## Ba2ZnIn (Fm-3m), (110) surface plane, d_slab = 14.5 Å
r2SCAN+SOC results
surface formation energy: 0.47 J m-2

## AlNbC2 (R-3m), (11-20) surface plane, d_slab = 4.7 Å
WC results
remark: doubtful: it includes the strain energy of another functional's geometry
surface formation energy: 3.10 J m-2

## Fe2Al (I4_1/amd), (110) surface plane, d_slab = 3.8 Å
r²SCAN results
surface formation energy: 2.26 J m-2

## monoclinic RhBi2, (010) surface plane, d_slab = 3.4 Å
r²SCAN results
surface formation energy: 0.78 J m-2

## ZnSnBi2 (I-42d), (110) surface plane, d_slab = 4.6 Å
r²SCAN results
surface formation energy: 0.36 J m-2

## TaVB3 (Cmcm), (001) surface, 4.6 Å film
r²SCAN results
surface formation energy: 3.39 J m-2

## YCuP (P-6m2), (11-20) surface plane, d_slab = 11.7 Å
GGA-PBEsol results
surface formation energy: 1.69 J m-2

## SrMgAg2Zn2 (P-3m1), (11-20) surface, 9.0 Å film
HSE results
remark: doubtful: it includes the strain energy of another functional's geometry
surface formation energy: 0.80 J m-2